Calculations on a C atom (in CH3; bonded to 3 H, and to 2 Hf of the surface) of reacted AlMe2(OiPr) (split into C4H10AlO (on Hf and O) and CH3 (on Hf)) on HfO2(001) (monoclinic, clean surface) (coverage 0.95 per nm²) with HSE06 ΔSCF on r2SCAN+rVV10 geometries (remark: not checked against measurements; the surface is metastable, as it has a lower form; other products may be lower) yield a C 1s core-level shift with respect to C bound to 3 H and Al in gaseous dimethylaluminum isopropoxide of -0.83 eV.
Calculations on the Zn_Si–Ni_i complex in c-Si (in its lowest form at each charge) with hybrid DFT (HSE06) yield a change in defect formation energy at -1.5% volumetric strain under hydrostatic deformation, charge state -1, Fermi level at the VBM of 79 meV, a change in defect formation energy at +1.5% volumetric strain under hydrostatic deformation, charge state -1, Fermi level at the VBM of -79 meV, a change in defect formation energy at -2% biaxial strain in the (001) plane, most favorable orientation, charge state -1, Fermi level at the VBM of -25 meV, a change in defect formation energy at +2% biaxial strain in the (001) plane, most favorable orientation, charge state -1, Fermi level at the VBM of -336 meV, a formation enthalpy change of the defect in charge state -1 with uniaxial loading along [110] to -1% strain, preferred orientation, Fermi energy at the valence-band edge of -90 meV and a formation enthalpy change of the defect in charge state -1 with uniaxial loading along [110] to +1% strain, preferred orientation, Fermi energy at the valence-band edge of -94 meV.
Calculations on an O atom (bonded to 1 Ga and 3 Zn; 2.62 Å from the defect) at an O vacancy (charge +2; the missing O was bonded to 1 In and 3 Zn; nearest metals Zn at 1.9 Å, Zn at 2.4 Å, Zn at 2.4 Å, In at 2.6 Å and Zn at 3.1 Å) in amorphous InGaZnO_x (In/Ga/Zn molar ratio 2/1/2) with DFT (r2SCAN) (remark: not checked against measurements; a learned potential made the glass; without the cell's charged background, about 0.2 eV higher per unit of positive charge; with the core hole its sign may differ) yield an initial-state oxygen 1s core-electron binding energy minus its mean value in the film without defects of 0.41 eV and an initial-state O 1s core-level binding energy shift relative to the same atom in the defect-free structure of 0.36 eV.
With r2SCAN molecular dynamics, we obtain for the recoil ejection of O from the surface of initially clean Ru(10-10) surface with O at a coverage of 13.1 × 10¹⁴ cm⁻² (kick along the outward normal to the O atom, which has 2 O-Ru bonds to the surface and is outermost, 0.92 nm² cell at 0 K, one trajectory after a recoil of 5.101 eV) an O height change z(7.35 fs) − z(0) of 0.53 Å, an O height change z(17.44 fs) − z(0) of 1.05 Å, an O height change z(32.83 fs) − z(0) of 1.56 Å and an O height change z(53.83 fs) − z(0) of 2.04 Å.
Calculations on the Cd_Ge defect in diamond-cubic Ge (at the measured lattice, charge 0, spin 1, about C3v symmetry, nucleus: Ge with 3 Ge at 2.41 to 2.44 Å and 1 Cd at 2.57 Å, with the most spin, mean of 3 alike) with hybrid DFT (HSE06) (remark: probably depends on the cell's size; sensitive to the k-mesh; the isotropic part lacks core polarization) yield an isotropic hyperfine coupling A_iso of the ⁷³Ge nucleus of -10.3 MHz and a b(⁷³Ge) (hyperfine tensor with A∥ = a + 2b) of -5.17 MHz.
Calculations on C diffusion within the Σ5 symmetric tilt grain boundary with (310) boundary plane and [001] tilt axis in fcc Au with DFT (r2SCAN) (remark: this method missed its lab check) yield a segregation energy from the energetically most favorable site in bulk gold (negative if exothermic) of -0.88 eV.
Calculations on a Zn atom (neighbours O at 1.87, 1.96 and 1.96 Å; nearest metal Zn at 2.91 Å; 2.21 Å from the defect) at an O vacancy holding one H (charge 0; as H on metal; the missing O was bonded to 2 Ga and 2 Zn; nearest metals Ga at 1.7 Å, Ga at 1.9 Å, Zn at 2.2 Å, Zn at 2.4 Å and Zn at 3.5 Å) in amorphous Ga-Zn oxide (Ga:Zn = 1:1) with LAK on r2SCAN geometries (remark: a learned potential made the glass; this form is never the stable one in HSE06) yield a s-orbital spin population in the atom's PAW sphere of 0.011 electrons, a p-orbital spin population in the atom's PAW sphere of 0.024 electrons and a net spin of d character in the atom's projector augmented-wave sphere of 0.020 electrons.
Calculations on a surface N atom (bonded to 2 H, and to O of the adsorbate; donating an H bond to N; 0.3 Å above the adsorbate-free surface's top heavy atom) beside reacted O2 (split into O (on Si) and H2NO (with NH2 from the slab, with no bond to the surface)) on β-Si3N4(10-10) surface with 4.5 NH2 and 4.5 NH groups per nm² (coverage 0.76 per nm²) with r2SCAN+rVV10 (remark: other products may be lower) yield a N-H bond length (min) of 1.02 Å, a longest N–H bond of 1.06 Å, a N–O(ads) bond length of 1.24 Å and a H···N hydrogen-bond length (as donor) of 1.77 Å.
Calculations on polar orthorhombic (Pca21) ZrO2 with Sr on 3.12% of the cation sites and Nb on 6.25% of the cation sites (stress-free, one quasi-random Zr29Nb2SrO64 cell, uniform polarization reversal with the polar and spacer layers swapping roles) with r2SCAN+rVV10 (remark: not checked against measurements) yield a polarization switching barrier of 33.8 meV per formula unit, an energy of the switched state relative to the initial state, with the dopant sites unchanged of -0.6 meV per formula unit and a half of the polarisation reversal 2P_s along the c-axis of 53.5 μC/cm2.
With ωB97M-V/SMD//B3LYP-D4, we obtain for the aqueous Si(OSiH3)(OH)2-OSiH3 + H3PO4 + H3O⁺ reaction (Si–O cleavage, SiO2 cluster model) (3 further explicit waters, etchant at 1 mol/L, its parts already together, associative path) (remark: this method missed its lab check) a ΔE‡_el (separated reactants → TS1, Si-O bond formation) of -19.5 kJ mol⁻¹, an electronic energy of intermediate 1 (adduct) referenced to the infinitely separated reactants of -26.2 kJ mol⁻¹, an electronic energy of the second transition state (hydrogen transfer) with respect to the isolated reactants of -15.2 kJ mol⁻¹, an E_elec rel. to isolated reactants (2nd intermediate, adduct) of -18.7 kJ mol⁻¹ and an electronic energy of TS3 (Si-O bond cleavage) relative to the separated reactants of -11.4 kJ mol⁻¹.
With rev-vdW-DF2, we obtain for bulk diffusion of H in Ir (remark: the same calculation in r2SCAN missed its lab check) a hopping barrier of interstitial H of 0.31 eV.
With optB86b-vdW on r2SCAN geometries, we obtain for interstitial indium (In_i) diffusion in Ta2C (space group P-3m1) (remark: not checked against measurements) a migration barrier within the (001) plane of 3.27 eV, an upper bound on the 3D migration barrier of 4.08 eV, a formation energy of the highest transition state for In migration, referenced to bulk In of 11.63 eV, a relative energy of the true interstitial configuration, referenced to the most stable configuration with the atom on a host site of 0.91 eV and a direct interstitial hopping barrier (no intermediate substitutional configuration) of 2.92 eV.
Calculations on the aqueous-phase ligand exchange [Ce(C2O4)(H2O)7]⁺ + C2O4²⁻ → [Ce(C2O4)2(H2O)4]⁻ + 3 H2O (ligand, in any protonation state: oxalate) with LC-ωPBE-D3(BJ)/SMD//B3LYP-D4 with no outer waters (remark: the same calculation in ωB97M-V/SMD missed its lab check; the method's mean absolute error on like measurements is 10.4 log units) yield a log stability constant (log₁₀ K) at 25 °C of 11.7.
Calculations on RuSi (space group Pm-3m) (in hydrostatic tension) with RPBE (remark: not checked against measurements; in r2SCAN an instability sets in before the peak) yield an ideal strength under isotropic triaxial tension (first maximum of the Cauchy stress) of 36.4 GPa and a nominal mean linear strain at the stress peak of 14 %.
Calculations on the reaction N2H4* → NH2NH* + H* on Mo(110) precovered with 6.2 I per nm² (1.12 nm² cell) with rev-vdW-DF2 yield a N-H separation at the saddle point for the dissociating bond of 1.43 Å, a ν_imag of the transition state (magnitude, slab frozen) of 1347 1/cm, a net QTAIM charge on the adsorbate in the transition state of -0.40 e and a ZPE(TS) − ZPE(reactant state) of -0.22 eV.
With PW6B95-D3(BJ)//ωB97X-D3(BJ), we obtain for the ligand-exchange pathway from Si(OCH3)4 + Zn(C2H5)2 to Si(CH2CH3)(OCH3)3 + Zn(C2H5)(CH3O) in the gas phase (remark: not checked against measurements) a ΔH_r(T = 298 K) of 47.0 kJ mol⁻¹.
Calculations on the reaction Si-H + HCl → Si-Cl + H2 of one molecule with one Si-H bond in silicon-rich hydrogenated amorphous silicon nitride (SiN:H) with 13% H (modelled as Si52N56H16) (at one 1.48 Å bond picked as typical, with the attacked Si bonded to 1 H, 2 N and 1 Si, and the leaving H to 1 Si) with PBE0-D3(BJ) on r2SCAN+rVV10 geometries (remark: the glass is a bond-switching model; the highest of 2 saddles; a higher saddle may lie on the way) yield a theoretical gamma-point energy gap of the simulation cell at the TS geometry of 3.69 eV.
With hybrid DFT (HSE06), we obtain for the Sb_Te defect in cubic CdTe (remark: a further charge may be stable; not checked against measurements) a most positive thermodynamically stable charge state of 0.00 e and a lowest value of q among the stable charge states of -1 e.
Calculations on Zn-W co-doped wurtzite GaN with 6.25% Zn and 2.08% W on the cation sites (stress-free, one quasi-random Ga44Zn3WN48 cell, lowest unconstrained path found for polarization reversal in 48 formula units) with HSE06 on r2SCAN+rVV10 geometries yield a theoretical energy gap (at the transition state) of 2.6 eV.
Calculations on a WSSe homobilayer with atomic sequence S-W-Se-Se-W-S from the bottom, stacked midway between AbA BcB and AbA CaC (under a vertical pressure of 8 GPa, sites lettered from the bottom, anions in capitals) with HSE06-D3(BJ) on r2SCAN+rVV10 geometries (remark: not checked against measurements; sensitive to the layer spacing, which this method didn't relax) yield a relative enthalpy ΔH with respect to AbA BcB stacking of 76.77 meV per unit cell.
Calculations on a Zn atom (neighbours O at 1.96, 2.00 and 2.01 Å; H at 1.60 Å; nearest metal Zn at 2.73 Å; 1.6 Å from the defect) at an O vacancy holding one H (charge -1; as H on metal; the missing O was bonded to 1 Ga and 2 Zn; nearest metals Zn at 1.6 Å, Ga at 1.7 Å, Zn at 2.1 Å, Zn at 3.2 Å and Ga at 3.3 Å) in amorphous In-Ga-Zn oxide (In:Ga:Zn = 1:1:2) with HSE06 ΔSCF on r2SCAN geometries (remark: not checked against measurements; a learned potential made the glass; it may ionize in a larger cell; metals trap two of the electrons, and in HSE06 such forms are almost never as stable as charge +1; without the cell's charged background, about 0.2 eV higher per unit of positive charge) yield a Zn 2p core-level binding energy shift relative to the Zn average in the defect-free film of -0.09 eV.
With rev-vdW-DF2, we obtain for CH2(ads) → CH(ads) + H(ads) on CoSi2(110) with mixed Co/Si termination (remark: not checked against measurements) a ΔE_rxn (species adsorbed separately) of 0.41 eV.
Calculations on an O atom (bonded to 3 In; 2.72 Å from the defect) at an O vacancy holding one H (charge -1; as H on metal; the missing O was bonded to 4 In; nearest metals In at 1.9 Å, In at 2.1 Å, In at 2.4 Å, In at 2.9 Å and Ga at 3.5 Å) in amorphous In-Ga-Zn oxide (In:Ga:Zn = 3:2:1) with DFT (r2SCAN) (remark: such values missed their lab check; a learned potential made the glass; it may ionize in a larger cell; metals trap two of the electrons, and in HSE06 such forms are almost never as stable as charge +1) yield an oxygen-17 quadrupolar coupling C_Q of 6.25 MHz and a quadrupolar asymmetry parameter η_Q of 0.21.
With transition-state theory with Eckart tunneling on ωB97M-V//ωB97X-D3(BJ), we obtain for the oxidative addition of Si2H6 to Rh(C2H4)2(acac) in the gas phase, giving Rh(C2H4)2(SiH3)2(acac) (acac: acetylacetonate) (remark: this method missed its lab check on rates; may be far slower at low pressure) a log10 P_rxn (per collision, T = 100 °C, high-pressure limit) of -13.2, a log10 P_rxn (per collision, T = 200 °C, high-pressure limit) of -11.6, a log10 P_rxn (per collision, T = 300 °C, high-pressure limit) of -10.5 and a log10 P_rxn (per collision, T = 400 °C, high-pressure limit) of -9.8.
With HSE06-D3(BJ)//r2SCAN+rVV10, we obtain for the etch step CCl4(g) → CCl3 (near the surface, with no covalent bond to it) + Cl (on 1 Sn), where the CCl3 is held as a cation (CCl4 breaking its C-Cl bond) on pristine rutile SnO2(110) (1.29 nm² cell) (remark: sensitive to the slab's thickness; the product is barely a minimum) a theoretical gap between the highest occupied and lowest unoccupied levels of the thin slab with adsorbed products, including surface states of 1.82 eV.
With rev-vdW-DF2, we obtain for the band of the skeletal bend at B bonded to two F and two Rh (mixed with the symmetric B-F stretch of F bonded to B; the higher in wavenumber of 2 such; one mode per cell) at the reacting site before the step F* + BF2* → BF3 (earlier: BF3 dissociates at its bond to F) on clean (111) surface of rhodium (1.0 nm² cell) (remark: such values missed their lab check in r2SCAN+rVV10) a harmonic frequency of 534 1/cm.
Calculations on the third intermediate in the aqueous cleavage of the Si-N bond of SiF3-NHSiH3 (a cluster model of silicon nitride) by acid hydrolysis with H3O⁺ (2 further explicit waters, etchant at 1 mol/L, associative path; at this point: adduct) with ωB97M-V/SMD//B3LYP-D4 yield a Wiberg bond index of the Si–N bond to the leaving group of 0.49, an intrinsic atomic orbital partial charge on the central silicon atom of 1.96 e and an IAO partial charge of the leaving nitrogen atom of -0.93 e.
Calculations on F on O's site in θ-Al2O3 (space group C2/m) (on the O site with 3 Al neighbours at a mean 1.79 Å, net spin 0 μB at charge +1 and 1 μB at charge 0, in a metastable form at charge +1) with hybrid DFT (HSE06) (remark: one charge is never the lowest (negative U)) yield a donor level (1+/0) above E_v of 5.94 eV and a donor level (1+/0) below E_c of 0.64 eV.
With ωB97M-V//r2SCAN+rVV10, we obtain for ZnEt2 adsorbed on amorphous Ta2O5 with 4.7 OH per nm² (coverage 0.79 per nm², intact) (remark: not checked against measurements; one small patch, and a learned potential made the glass; the surface is metastable, as it has a lower form) a ΔE_ads (negative means binding) of -1.00 eV.
With DFT (r2SCAN), we obtain for Pt on Ru's site in amorphous Ru50Zr50 (mean over sites) (remark: not checked against measurements; a learned potential made the glass) an E_f of the substitutional defect relative to bulk Pt and bulk Ru of -1.44 eV.
With r2SCAN+rVV10//rev-vdW-DF2, we obtain for the reaction Cu(P(CH3)3)(Cp)* → Cu(P(CH3)3)* + (Cp)* on Al-terminated θ-CuAl2(001) precovered with 21.9 Cu per nm² (1.83 nm² cell) (remark: the same calculation in rev-vdW-DF2 missed its lab check on clean surfaces' barriers; the layer has a lower arrangement that the search missed; the saddle has no imaginary mode on a rigid slab; the layer is metastable) an E_TS relative to the gas-phase reactant of -3.10 eV and a ΔE_a,app (covered − clean), with gas-phase reference states of -1.38 eV.
With PBEsol on rescaled r2SCAN geometries, we obtain for a free-standing 1.43 nm thick (001) film of Ru2Al3 (space group I4/mmm) (10 atomic layers, both faces Al-terminated and cut 1.26 Å above the next Ru layer, 300 K, current along [010]) (remark: not checked against measurements) a ballistic conductance normalised to width of 9.10 G₀/nm, a G_ballistic/A of 0.494 ×10¹⁵ S/m², a ballistic conductance per unit area relative to bulk of 1.00 and a (σ/τ)/(σ/τ)_bulk at equal constant τ of 1.10.